Computed values

An O atom (bonded to 1 In, 1 Ga and 2 Zn; 3.09 Å from the defect) at interstitial H (charge -1; as H on metal; nearest metals Ga at 1.6 Å, Zn at 2.1 Å, Ga at 2.7 Å, Ga at 3.1 Å and Ga at 3.2 Å) in amorphous multicomponent oxide with In, Ga and Zn cations in a mole ratio of 1:2:1 was studied in HSE06 on r2SCAN geometries (remark: such values missed their lab check; a learned potential made the glass; usually not the lowest form at this charge; includes a lasting rearrangement of the glass), where its quadrupole coupling C_Q of ¹⁷O equals -1.92 MHz.